First-principles data

[r2SCAN ΔSCF on r2SCAN+rVV10 geometries] bare amorphous InGaZnO4, surface Zn atom (bonded to 3 O, and to N of the adsorbate; 1.6 Å below the adsorbate-free surface's top heavy atom; one of 2 alike) beside intact adsorbed N2H4, coverage 0.86 per nm² (remark: its lab check passed, but had no case like this; one small patch, and a learned potential made the glass): Zn 2p3/2 binding energy shift relative to the substrate peak = 0.41 eV, initial-state contribution to the substrate-referenced zinc 2p3/2 binding-energy shift = 0.29 eV, screening component of the substrate-referenced zinc 2p3/2 binding-energy shift = 0.12 eV
[PBEsol ΔSCF on r2SCAN+rVV10 geometries] hydroxyl-terminated wurtzite ZnO(0001) with bridging OH at a surface density of 5.6 nm⁻², surface Zn atom (bonded to 3 O, and to O of the adsorbate; 1.2 Å below the adsorbate-free surface's top heavy atom) beside reacted EtOH (split into C2H5O (on Zn) and H (on O)), surface coverage 0.92 nm⁻² (remark: the slab has an unscreened polarization field; the slab's own field lowers the top's lines by roughly 0.2 eV against the substrate's; other products may be lower): Zn 2p3/2 binding energy shift relative to the substrate peak = 0.05 eV